Relaxed structures from a DFT study of Sn on In's site next to a vacancy of In in In2O3 (Ia-3)

They can include metastable forms and reference structures, such as a clean host or a free molecule. Learned potentials proposed many of the starting structures, and made any amorphous part.

A periodic cell (In62O96Sn, charge -2), relaxed in HSE06:
159
Lattice="-10.1395 0 10.1395 -10.1395 0 -10.1395 0 -10.1395 -10.1395" pbc="T T T"
In -10.526 -10.077 -17.708
O -8.886 -9.011 -16.816
O -11.52 -9.068 -16.15
In -10.189 -7.57 -15.579
In -7.616 -9.772 -15.231
O -13.674 -8.949 -14.071
O -9.005 -8.552 -14.026
O -11.266 -6.665 -13.938
O -6.253 -9.025 -13.645
In -14.875 -10.138 -12.675
In -9.796 -10.123 -12.702
In -4.706 -10.123 -12.686
In -12.685 -7.607 -12.661
In -7.605 -7.604 -12.674
In -10.502 -5.092 -12.681
O -11.335 -9.035 -11.697
O -8.944 -6.185 -11.694
O -3.875 -8.579 -11.352
O -8.582 -8.952 -11.261
O -14.102 -8.581 -11.317
O -6.18 -6.677 -11.328
O -11.255 -3.504 -11.331
O -11.709 -6.266 -11.21
In -10.144 -7.605 -10.483
In -12.679 -9.797 -10.14
Sn -2.515 -9.775 -10.121
In -7.595 -5.439 -10.121
In -12.674 -4.716 -10.135
In -15.212 -7.601 -9.796
In -5.022 -7.624 -9.755
In -10.154 -2.531 -9.783
O -3.687 -6.15 -9.192
O -1.049 -8.775 -9.109
O -11.786 -1.215 -9.08
O -16.776 -8.939 -9.038
O -6.669 -8.948 -9.013
O -13.646 -6.256 -9.019
O -8.582 -3.879 -9.029
O -11.261 -8.575 -8.941
O -9.057 -6.645 -8.932
O -14.104 -3.501 -8.941
O -3.963 -9.291 -8.833
O -14.017 -9.017 -8.573
O -16.395 -6.176 -8.581
O -11.341 -3.954 -8.569
O -8.993 -1.123 -8.559
O -6.328 -6.198 -8.548
In -15.559 -10.134 -7.605
In -17.733 -7.592 -7.604
In -12.675 -7.604 -7.607
In -7.603 -7.613 -7.595
In -14.868 -5.069 -7.6
In -9.794 -5.071 -7.608
In -4.692 -5.114 -7.626
In -12.691 -2.534 -7.598
In -7.613 -2.531 -7.604
O -6.26 -3.937 -6.66
O -8.95 -9.034 -6.629
O -11.336 -6.183 -6.64
O -16.392 -3.951 -6.633
O -14.022 -1.125 -6.614
O -1.063 -6.004 -6.436
O -16.291 -8.569 -6.269
O -6.187 -8.608 -6.263
O -14.088 -6.635 -6.264
O -9.016 -3.518 -6.263
O -11.264 -1.637 -6.293
O -11.704 -8.94 -6.188
O -18.629 -6.263 -6.193
O -8.579 -6.271 -6.174
O -13.651 -3.886 -6.179
O -3.477 -3.802 -6.191
O -6.635 -1.187 -6.185
O -4.141 -6.44 -6.125
In -10.135 -7.609 -5.42
In -15.209 -2.534 -5.403
In -5.054 -2.541 -5.437
In -7.6 -9.808 -5.069
In -12.67 -5.413 -5.073
In -2.566 -5.447 -5.116
In -17.736 -4.73 -5.067
In -7.576 -4.726 -5.089
In -12.664 -0.325 -5.065
In -15.207 -7.601 -4.726
In -5.074 -7.587 -4.728
In -10.141 -2.537 -4.737
O -13.633 -8.937 -3.976
O -11.701 -3.888 -3.957
O -8.567 -1.187 -3.965
O -9.039 -8.586 -3.874
O -11.242 -6.639 -3.886
O -16.755 -6.26 -3.938
O -6.667 -6.254 -3.926
O -1.585 -3.886 -3.941
O -16.324 -3.509 -3.866
O -6.174 -3.494 -3.881
O -14.091 -1.567 -3.872
O -3.954 -1.558 -3.865
O -6.282 -9.022 -3.497
O -14.005 -6.183 -3.506
O -19.089 -3.968 -3.496
O -8.937 -3.949 -3.51
O -11.323 -1.143 -3.49
O -3.878 -6.185 -3.409
In -12.656 -7.598 -2.555
In -7.615 -7.604 -2.533
In -15.548 -5.088 -2.506
In -10.472 -5.067 -2.537
In -5.416 -5.065 -2.527
In -17.748 -2.551 -2.527
In -12.675 -2.537 -2.536
In -7.596 -2.526 -2.548
In -2.525 -2.539 -2.546
O -11.395 -9.106 -1.591
O -8.946 -6.188 -1.563
O -14.02 -3.935 -1.588
O -16.415 -1.117 -1.563
O -6.231 -1.11 -1.566
O -3.885 -3.905 -1.548
O -6.197 -6.635 -1.182
O -11.256 -3.513 -1.204
O -19.17 -1.574 -1.189
O -9.011 -1.566 -1.202
O -8.592 -8.951 -1.129
O -11.679 -6.283 -1.136
O -16.777 -3.889 -1.104
O -6.639 -3.87 -1.118
O -13.648 -1.187 -1.12
O -3.437 -1.134 -1.102
In -10.146 -7.609 -0.321
In -15.212 -2.53 -0.34
In -5.065 -2.514 -0.336
In -7.613 -5.41 0.004
In -12.691 -4.743 0.001
In -17.775 -0.341 0.015
In -7.606 -0.34 0.001
In -10.14 -2.541 0.334
O -8.574 -3.877 1.12
O -11.698 -1.183 1.106
O -9.026 -6.63 1.194
O -14.09 -3.429 1.194
O -6.211 -1.59 1.188
O -16.353 -1.549 1.189
O -11.329 -3.939 1.537
O -8.951 -1.117 1.56
In -12.67 -2.53 2.525
In -7.608 -2.539 2.537
In -10.482 -0.002 2.53
In -5.402 -0.014 2.524
In -9.811 -5.067 2.556
O -14.01 -1.075 3.504
O -8.998 -3.481 3.885
O -11.243 -1.558 3.869
O -6.638 -1.207 3.955
In -12.671 -0.346 5.06
In -10.154 -2.568 5.408
O -8.572 -1.208 6.188
O -11.328 -1.127 6.616
In -9.795 -0.02 7.598

A periodic cell (In62O96Sn, charge -2), relaxed in DD-r2SCAN (23.2% exact exchange):
159
Lattice="-10.079 0 10.079 -10.079 0 -10.079 0 -10.079 -10.079" pbc="T T T"
In -10.464 -10.017 -17.6
O -8.83 -8.961 -16.717
O -11.452 -9.009 -16.048
In -10.126 -7.52 -15.487
In -7.57 -9.712 -15.141
O -13.594 -8.895 -13.988
O -8.954 -8.498 -13.942
O -11.194 -6.627 -13.853
O -6.218 -8.973 -13.564
In -9.738 -10.061 -12.628
In -4.679 -10.06 -12.609
In -12.608 -7.564 -12.586
In -7.561 -7.557 -12.599
In -10.44 -5.061 -12.604
O -11.269 -8.985 -11.627
O -8.889 -6.143 -11.623
O -14.02 -8.529 -11.251
O -3.856 -8.527 -11.284
O -6.141 -6.638 -11.261
O -11.186 -3.482 -11.265
O -8.53 -8.895 -11.192
O -11.64 -6.231 -11.14
In -10.083 -7.56 -10.419
In -12.603 -9.739 -10.078
Sn -2.499 -9.717 -10.061
In -7.55 -5.406 -10.059
In -12.6 -4.688 -10.075
In -15.12 -7.554 -9.739
In -4.994 -7.582 -9.695
In -10.094 -2.516 -9.724
O -1.042 -8.722 -9.053
O -3.663 -6.117 -9.143
O -16.675 -8.883 -8.988
O -6.631 -8.891 -8.959
O -13.565 -6.22 -8.967
O -8.531 -3.853 -8.978
O -11.717 -1.209 -9.031
O -11.191 -8.522 -8.886
O -9.005 -6.606 -8.875
O -14.023 -3.479 -8.886
O -3.938 -9.244 -8.78
O -13.931 -8.965 -8.521
O -6.291 -6.156 -8.495
O -16.299 -6.135 -8.53
O -11.277 -3.932 -8.517
O -8.938 -1.113 -8.506
In -15.465 -10.074 -7.561
In -12.599 -7.557 -7.562
In -17.627 -7.547 -7.561
In -4.663 -5.081 -7.584
In -14.78 -5.038 -7.554
In -9.736 -5.039 -7.562
In -12.616 -2.517 -7.553
In -7.568 -2.515 -7.559
In -7.558 -7.566 -7.547
O -8.895 -8.982 -6.589
O -11.27 -6.142 -6.6
O -16.297 -3.93 -6.592
O -6.223 -3.914 -6.622
O -13.938 -1.116 -6.573
O -1.061 -5.961 -6.399
O -11.194 -1.625 -6.258
O -6.15 -8.557 -6.224
O -16.19 -8.516 -6.235
O -14.007 -6.594 -6.228
O -18.519 -6.228 -6.154
O -8.965 -3.496 -6.227
O -11.635 -8.883 -6.148
O -4.124 -6.402 -6.092
O -8.528 -6.234 -6.133
O -13.569 -3.859 -6.14
O -3.455 -3.777 -6.148
O -6.595 -1.181 -6.146
In -10.075 -7.563 -5.387
In -15.119 -2.52 -5.368
In -5.024 -2.524 -5.405
In -2.554 -5.416 -5.082
In -7.528 -4.698 -5.059
In -7.558 -9.751 -5.037
In -12.595 -5.378 -5.043
In -17.632 -4.701 -5.036
In -12.591 -0.322 -5.034
In -15.117 -7.553 -4.699
In -5.045 -7.544 -4.698
In -10.08 -2.52 -4.71
O -13.551 -8.88 -3.954
O -11.173 -6.598 -3.861
O -16.656 -6.223 -3.917
O -6.627 -6.219 -3.904
O -11.631 -3.861 -3.936
O -1.577 -3.862 -3.919
O -6.133 -3.472 -3.856
O -8.516 -1.18 -3.946
O -8.989 -8.534 -3.848
O -16.224 -3.488 -3.838
O -14.011 -1.558 -3.844
O -3.934 -1.547 -3.84
O -6.249 -8.972 -3.474
O -13.92 -6.141 -3.484
O -18.974 -3.947 -3.474
O -8.88 -3.927 -3.49
O -11.258 -1.132 -3.47
O -3.852 -6.146 -3.389
In -12.582 -7.55 -2.538
In -7.57 -7.559 -2.517
In -15.454 -5.058 -2.489
In -10.408 -5.035 -2.523
In -5.383 -5.033 -2.512
In -17.644 -2.536 -2.511
In -12.599 -2.521 -2.52
In -7.549 -2.509 -2.533
In -2.511 -2.523 -2.531
In -14.789 0.001 -2.519
O -11.33 -9.054 -1.58
O -8.889 -6.146 -1.555
O -13.933 -3.914 -1.577
O -16.321 -1.108 -1.553
O -6.197 -1.098 -1.556
O -3.86 -3.883 -1.539
O -6.157 -6.594 -1.178
O -11.184 -3.49 -1.199
O -19.06 -1.565 -1.184
O -8.96 -1.555 -1.199
O -8.543 -8.894 -1.119
O -11.609 -6.245 -1.128
O -16.678 -3.864 -1.094
O -6.599 -3.841 -1.108
O -13.567 -1.182 -1.109
O -3.416 -1.129 -1.094
In -10.086 -7.56 -0.319
In -15.122 -2.516 -0.336
In -5.034 -2.495 -0.333
In -7.566 -5.375 0.003
In -12.612 -4.714 0.001
In -17.671 -0.337 0.016
In -7.56 -0.336 0.001
In -10.079 -2.523 0.33
O -8.522 -3.849 1.109
O -11.628 -1.177 1.097
O -8.973 -6.589 1.188
O -14.007 -3.409 1.19
O -6.171 -1.578 1.184
O -16.253 -1.54 1.184
O -11.262 -3.916 1.527
O -8.895 -1.106 1.551
In -9.752 -5.036 2.537
In -12.592 -2.515 2.512
In -7.563 -2.523 2.522
In -10.419 0 2.515
In -5.372 -0.013 2.514
O -13.922 -1.066 3.482
O -11.172 -1.548 3.844
O -8.947 -3.46 3.859
O -6.6 -1.202 3.936
In -12.596 -0.342 5.03
In -10.095 -2.554 5.375
O -8.523 -1.204 6.15
O -11.263 -1.117 6.578
In -9.738 -0.019 7.554
